{"compound": "amorphous HfO2 surface with an OH density of 6.7 nm⁻²", "system": "reaction O-H* + Mo(NMe2)4 → O-Mo(NMe2)3* + HNMe2 (Mo(NMe2)4 = tetrakis(dimethylamido)molybdenum), 1.19 nm² surface unit cell", "method": "r²SCAN+rVV10", "remark": "this method missed its lab check on barriers; a spin crossing wasn't calculated; its electronic state is in doubt; one patch of a glass that a learned potential made; the path was followed in a higher electronic state", "TS energy relative to separated reactants [eV]": -1.36}
{"compound": "bare TiN(100) surface", "system": "reaction [C6H6N]* + ZrCp(NMe2)3 → NMe2* + [C6H6N]Zr(C5H5)(NMe2)2* (ZrCp(NMe2)3 = (cyclopentadienyl)tris(dimethylamido)zirconium) at a full inhibitor layer of aniline (bound by aniline → C6H6N* + ½ H2; 4.5 per nm²), less one molecule per cell,, 1.78 nm² surface unit cell", "method": "optB88-vdW//r²SCAN+rVV10", "remark": "not checked against measurements", "TS energy relative to separated reactants [eV]": 1.24, "E_a from the adsorbed state [eV]": 2.28}
{"compound": "clean W(110)", "system": "reaction Hf(NO3)4 → HfN4O12* (with its ring open) at a full inhibitor layer of aniline (bound by aniline → C6H6N* + ½ H2; 2.7 per nm²), less one molecule per cell,, supercell area 1.48 nm², p_gas = 10 Pa", "method": "transition-state theory on r²SCAN+rVV10", "remark": "not checked against measurements; an upper limit; with estimated vibrations", "log10 of the reactive sticking probability at 250 °C": 0.0}